{"formula": "gas-phase reaction Nb(NtBu)(NEt2)3 → Nb(NtBu)(NHEt)(NEt2)2 + C2H4", "xc": "transition-state theory on r2SCAN-D4//PBE0-D3(BJ)", "remark": "not checked against measurements", "log10 of the high-pressure-limit unimolecular rate constant k∞ in s⁻¹ at 200 °C": -15.7, "log10 of the high-pressure-limit unimolecular rate constant k∞ in s⁻¹ at 300 °C": -10.6, "log10 of the high-pressure-limit unimolecular rate constant k∞ in s⁻¹ at 400 °C": -7.0}
{"formula": "cyclo[C(CHC)CH(O)CCHCHCH]* + O* → cyclo[C(CHC)CCHCHCCH(O)]* + OH* on Ru(10-15)", "xc": "r2SCAN+rVV10//rev-vdW-DF2", "remark": "not checked against measurements", "reaction energy with each species adsorbed separately [eV]": 0.51}
{"formula": "amorphous Si3N4 with 4.3 NH2 and 4.3 NH per nm²", "case": "etch step (*N)3Si(NH2) + H2O(g) → (*N)3Si(OH) + NH3(g) (H2O replacing NH2), at the Si that starts bonded to N at 1.73, N at 1.73, N at 1.79 and N at 1.79 Å, whose 1.73 Å bond breaks, 1.16 nm² cell", "xc": "transition-state theory on RPBE//r2SCAN+rVV10", "remark": "r2SCAN+rVV10 missed its lab check on barriers; its edge-sharing tetrahedra may be unusually reactive; one patch of a glass that a learned potential made; one site of one small amorphous model; the surface is metastable, as it has a lower form", "log10(r/s⁻¹) for barrier crossing per vacant site from the gas at 1 Torr and 250 °C": -9.3, "log10(r/s⁻¹) for barrier crossing per vacant site from the gas at 1 Torr and 600 °C": -4.9, "log10 of the forward rate constant (s⁻¹) at 25 °C, starting from the adsorbed reactant": -10.3, "log10 of the forward rate constant (s⁻¹) at 250 °C, starting from the adsorbed reactant": -0.7}
{"formula": "tetragonal CuAl2 (copper dialuminide)", "sg": "I4/mcm", "case": "O_i defect", "xc": "RPBE + defect scattering theory", "remark": "not checked against measurements", "orientationally averaged specific residual resistivity (dilute limit) [μΩ cm per at.%]": 7.55}
{"formula": "gas-phase reaction Li(NEt2) → LiH + EtN=CHMe", "xc": "PBE0-D3(BJ)", "imaginary frequency of the transition state (absolute value) [cm^-1]": 224, "C-H distance of the breaking bond at the TS [Å]": 2.354, "Li-N distance of the breaking bond at the TS [Å]": 1.938, "d(Li-H) of the forming bond in the transition state [Å]": 1.639}
{"formula": "amorphous In-Ga-Zn oxide (In:Ga:Zn = 4:1:1)", "case": "In atom (bonded to 6 O; 2.72 Å from the defect) at interstitial H (charge +1; as a hydroxyl; nearest metals In at 2.7 Å, Ga at 2.7 Å, In at 2.7 Å, In at 2.8 Å and In at 2.9 Å)", "xc": "r2SCAN", "remark": "such values missed their lab check, which had only other elements; a learned potential made the glass", "¹¹⁵In NQCC (C_Q) [MHz]": 218, "asymmetry parameter of the nuclear quadrupole interaction": 0.81}
{"formula": "low-k organosilicate glass (SiCOH) with a 1:3 CH3:Si ratio (Si30C10O55H30 supercell)", "case": "reaction Si-O + HCl → Si-Cl + H-O of one molecule with one Si-O bond, before gas exposure, at one 1.62 Å bond chosen for a low TS, where the attacked Si is 4-fold coordinated by O and the leaving O is 2-fold coordinated by Si with a bond angle of 122°", "xc": "r2SCAN+rVV10", "remark": "the glass is a bond-switching model", "Bader charge on Si at the site of attack [e]": 3.26, "partial charge (Bader) on the leaving O [e]": -1.63}
{"formula": "2-atom Au cluster on the Cu(100) surface", "case": "non-reacted adsorption configuration", "xc": "RPBE", "remark": "the same calculation in r2SCAN+rVV10 missed its lab check", "energy of the heaped or upright form less the flat-lying form [eV]": 1.16}
{"formula": "amorphous In-Ga-Zn oxide (In:Ga:Zn = 2:2:1)", "case": "O atom (neighbours Ga at 1.96 Å (which has 4 O), Zn at 2.01 Å (4 O), Zn at 2.09 Å (4 O), In at 2.14 Å (5 O)), defect-free, quenched sample 5", "xc": "HSE06 ΔSCF on r2SCAN geometries", "remark": "not checked against measurements; a learned potential made the glass", "O 1s XPS binding energy shift vs. the mean over O atoms in the defect-free film [eV]": 0.78}
{"formula": "theta-alumina", "case": "Vac_O-N_O complex, lowest-energy structure taken separately for each charge", "xc": "HSE06", "remark": "not checked against measurements", "lowest principal value of the force dipole tensor at defect charge q = +1, Fermi level at the top of the valence band (positive when it dilates the crystal) [eV]": 0.9, "middle principal elastic dipole moment at charge +1, Fermi level at VBM (sign convention: positive expands the crystal) [eV]": 3.6, "highest elastic dipole principal value for the defect with charge +1, Fermi level at the top of the valence band (expansion positive) [eV]": 9.2}
{"formula": "Ge (germanium)", "case": "B_i defect", "xc": "DD-RSH-CAM", "B–Ge nearest-neighbour bond length for charge -1 [Å]": 2.00}
{"formula": "wurtzite Al0.75Sc0.25N doped with Zr (6.25% of cation sites), charge-compensated by cation vacancies (2.08% of cation sites)", "case": "(0001) thin film under -1% biaxial strain, one quasirandom Al32Sc12Zr3N48 supercell", "xc": "r2SCAN+rVV10", "mean Born effective charge of Al, ⊥ c [e]": 2.64, "mean transverse (Born) effective charge Z*T of Al for displacement and polarization along c [e]": 2.74, "mean Born effective charge of Sc, ⊥ c [e]": 3.02, "mean transverse (Born) effective charge Z*T of Sc for displacement and polarization along c [e]": 3.34, "mean Born effective charge of Zr, ⊥ c [e]": 3.89, "mean transverse (Born) effective charge Z*T of Zr for displacement and polarization along c [e]": 4.62}
{"formula": "SnF4 adsorbed on α-cristobalite SiO2(101) with 4.9 single silanols per nm²", "case": "coverage 0.61 per nm², intact", "xc": "ωB97M-V//r2SCAN+rVV10", "remark": "the same calculation in r2SCAN+rVV10 missed its lab check", "Ead (negative values indicate attraction to the surface) [eV]": -1.58}
{"formula": "V_O close to the interface in SiO2/Si(001) model 2", "case": "2.5 Å into a-SiO2 from interface 1, 2 Si neighbors (EF = E_VBM of Si, μ set by O2 molecules)", "xc": "r2SCAN", "remark": "one site in one model; not checked against measurements", "E_f (q = +2) [eV]": 9.12, "E_f (q = +1) [eV]": 8.37, "E_f (q = 0) [eV]": 6.00}
{"formula": "ZnO (zinc oxide)", "case": "substitutional vanadium impurity at the zinc site, defect charge +3, concentration 1e20 cm⁻³, carrier-phonon scattering not included", "xc": "r2SCAN + T-matrix and Boltzmann transport", "remark": "this method missed its lab check on dopants that give free carriers; the defect's scattering is probably a little low; the longest shear waves are probably too slow", "average phonon-defect relaxation rate 1/τ at 0.5 THz, force-constant change only [ns⁻¹]": 0.095, "average phonon-defect relaxation rate 1/τ at 1 THz, force-constant change only [ns⁻¹]": 0.95}
{"formula": "gas-phase dissociative electron attachment e⁻ + Ti(NEt2) → Ti + NEt2⁻", "xc": "r2SCAN-D4//ωB97X-D3(BJ)", "remark": "not checked against measurements; a ground state's spin is unsure", "Eth (thermochemical, 0 K) [eV]": 2.88}
{"formula": "cubic Si (silicon)", "sg": "Fd-3m", "case": "Si-site Pb at the (111) ISF, 0 charge state, referenced to the corresponding site in the bulk", "xc": "PBEsol on rescaled r2SCAN geometries (VASP)", "remark": "not checked against measurements", "site energy at 0.4 Å from the fault center (hexagonal stacking) [eV]": -0.080, "site energy at 2.8 Å from the fault center (hexagonal stacking) [eV]": -0.061}
{"formula": "polar orthorhombic (Pca21) Hf0.5Zr0.5O2 with Ca on 6.25% of the cation sites and compensating vacancies on 3.12% of the O sites", "case": "(111) film at -2% biaxial strain, one quasi-random Hf15Zr15Ca2O62 cell", "xc": "r2SCAN+rVV10", "density ρ [g/cm³]": 8.018, "effective phonon frequency of the polar modes [cm^-1]": 307}
{"formula": "(001)-oriented TiO2/GeO2 superlattice in the rutile structure", "case": "2 cation layers alternating with 2, unstressed P-421m phase, parent rutile axes with a ≤ b, single-domain state at 0 K, strain held fixed", "xc": "r2SCAN+rVV10 with PBEsol's Born charges and ε∞", "remark": "this method missed its lab check; undoped rutile TiO2 comes out much too soft", "k value normal to the layers between fields of ±1 MV/cm": 28.8, "induced polarization perpendicular to the layers at E = 1 MV/cm [μC/cm²]": 2.46, "energy storage density at 1 MV/cm perpendicular to the layers [J/cm³]": 1.23}
{"formula": "neutral Fe atom interacting with a neutral Cs atom in vacuum", "case": "lowest-energy state found, with respect to the isolated atoms", "xc": "scalar-relativistic LDA", "remark": "not checked against measurements", "interaction potential at an internuclear distance of 0.3 Å [eV]": 8754.3, "interaction potential at an internuclear distance of 0.35 Å [eV]": 5899.6, "interaction potential at an internuclear distance of 0.4 Å [eV]": 4134.7, "interaction potential at an internuclear distance of 0.45 Å [eV]": 2951.9, "interaction potential at an internuclear distance of 0.5 Å [eV]": 2105.7, "interaction potential at an internuclear distance of 0.6 Å [eV]": 1133.0}
{"formula": "SiCl4 adsorbed on unpassivated 4H-SiC(11-20)", "case": "intact molecule, surface coverage 0.93 nm^-2", "xc": "rev-vdW-DF2//r2SCAN+rVV10", "remark": "the same calculation in r2SCAN+rVV10 missed its lab check; at best metastable, as a reacted form is lower in r2SCAN+rVV10", "Ead (negative values indicate attraction to the surface) [eV]": -0.60}
{"formula": "neutral Se atom interacting with a neutral Sr atom in vacuum", "case": "lowest electronic state found, unrestricted calculation", "xc": "scalar-relativistic r2SCAN", "net number of unpaired electrons at 2.4 Å": 0.00}
{"formula": "gas-phase ion-pair formation e⁻ + GaCl(OMe) → GaCl⁻ + OCH3⁺ (rearranged) + e⁻", "xc": "B2GP-PLYP-D3(BJ)//ωB97X-D3(BJ)", "remark": "not checked against measurements", "Eth (thermochemical, 0 K) [eV]": 8.53}
{"formula": "polar Pca2₁ phase of ZrO2 with 3.12 cat.% Ca and 3.12 cat.% Mo", "case": "zero external stress, one special quasi-random Zr30CaMoO64 cell, domain-wall-free switching with interchange of the spacer and polar layers", "xc": "LDA", "remark": "the same calculation in r2SCAN+rVV10 missed its lab check; real films switch at far lower fields", "homogeneous-switching coercive field from the path's steepest slope, forward [MV/cm]": 8.8, "backward intrinsic coercive field (maximum-slope estimate from the switching path) [MV/cm]": 8.9}